First-principles data

| Compound | System | Method | Remark | Energy of the crystal that it was cut from relative to the bulk monoclinic (P21/c) phase [meV per cation] |
|---|---|---|---|---|
| substrate-free ultrathin HfO2 film (polar orthorhombic Pmn21 parent phase, (101) orientation, 8 cation layers) | bare slab, face polarity assigned from the unrelaxed cut, indices in the 3.4 × 5.1 × 3.8 Å basis | r2SCAN on r2SCAN+rVV10 geometries | not checked against measurements | 125.0 |
| free-standing (001) slab of tetragonal (P42/nmc) ZrO2 with 6 cation layers | orientation given for a 3.6 × 3.6 × 5.2 Å bulk cell, each surface carrying 1 adsorbed HF per 26 Å² | PBEsol on r2SCAN+rVV10 geometries | not checked against measurements | 78.7 |
| a free-standing (112) film of 8 cation layers cut from tetragonal (P42/nmc) Hf0.5Zr0.5O2 | indexed on a 3.6 × 3.6 × 5.2 Å cell, Hf and Zr in alternate planes, with 1 × (O replaced by 2 F) on each face per 37 Å² cell | LDA on r2SCAN+rVV10 geometries | not checked against measurements | 84.7 |